Calculated properties

We ran PBE+D3(BJ) on GeSiO4 [Cmmm] (+2% biaxial strain in the (001) plane) (remark: without LO-TO splitting) and found that its highest Γ-point phonon frequency is 825 cm-1.
We ran PET-OMat-S (machine-learned potential) on cubic lithium arsenide [Fm-3m, cubic] (remark: without LO-TO splitting) and found that its highest Γ-point phonon frequency is 377 cm-1.
When B2 MgLi [Pm-3m, cubic] is calculated with MACE-MPA-0 (machine-learned potential) (remark: without LO-TO splitting), the highest Γ-point phonon frequency is 323 cm-1.
When GaBAs2 [R3m] is calculated with PBEsol+D3 (remark: without LO-TO splitting), the highest Γ-point phonon frequency is 643 cm-1.